Calculated properties

tetragonal Ga₄SnSb₂Te in I-42m; evGW0; calculated VBM–CBM gap 0.8 eV
Pd4Cu in I4/m; r2SCAN; heat of formation 0.0 eV atom⁻¹
trigonal MnHfCl₆ in P-31c; Boltzmann equation in r²SCAN+U+rVV10; coherence fraction κ_C/κ_L at 300 K (r2SCAN+U, BTE) 10.00 %; vdW-corrected r2SCAN+U average fractional phonon linewidth at 300 K 3.6 %
tetragonal CaIn₂Bi(110) slab in P4/mmm; r²SCAN+rVV10; E_vac − E_F 3.9 eV
MgAl2Si2 in P-3m1; r²SCAN, quasi-harmonic to first order; α_V/3 at 300 K (r2SCAN) 13.7 ppm/K; r2SCAN average linear TEC in the range 300–1000 K 14.7 ppm/K; thermodynamic Gruneisen parameter γ_th at T = 300 K from the r2SCAN meta-GGA 1.42; α_V B_T (300 K, r²SCAN) 2.71 MPa/K
scheelite-type strontium molybdate(VI) in I4₁/a; r²SCAN with independent particles and HSE06's gap, at long wavelengths; long-wavelength birefringence in the independent-particle approximation 0.044; static refractive index in the independent-particle approximation 1.98; vs measured: refractive index 1.91 (at 589 nm)
I-Cu2WS4 in I-42m; TASK; calculated smallest vertical gap minus fundamental gap at the TASK level 0.23 eV
BaZr4Te8 in R-3m; r²SCAN+rVV10; ρ 5.43 g/cm3; formation energy with respect to competing phases 39 meV atom⁻¹; cohesive energy 4.74 eV atom⁻¹; DOS at the Fermi level 0.38 per eV per atom
tetragonal LuFe₂Si₂ in I4/mmm; r2SCAN; incompressibility 133 GPa
triclinic Ga₂Si₂O₇ in P-1; r2SCAN; mean atomic volume 11 Å^3/atom
tetragonal Li₄RhH₄ in I4/m; phonons alone in r²SCAN, at 300 K; electronic mean free path ℓ at T = 300 K from r²SCAN, with any spin–orbit coupling correction included 14.3 nm; resistivity due to electron-phonon scattering at 300 K 15.63 μΩ cm
hexagonal LaMg₂ZnP₃ in P6₃/mmc; Boltzmann equation in r²SCAN; relative coherence contribution to the lattice thermal conductivity at 300 K (BTE, r2SCAN) 1.47 %; max-to-min anisotropy ratio of the phonon thermal conductivity at 300 K from r²SCAN BTE calculations 2.44; κ_lat along the lowest-conductivity axis (T = 300 K, BTE, r²SCAN) 4.26 W/m-K; mean relative phonon linewidth at 300 K (BTE, r2SCAN) 1.23 %; directionally averaged lattice thermal conductivity κ_L at 300 K from the r2SCAN phonon BTE 8.35 W/m-K